Calculated properties

compound & space group & functional & nearest neighbours (V–Pd) [Å] & nearest neighbours (Nb–Pd) [Å] & nearest neighbours (Pd–Pd) [Å] \\
\hline
Pd$_{12}$V$_{3}$Nb & P4/mmm, no. 123 & r²SCAN & 2.67 & 2.75 & 2.75 \\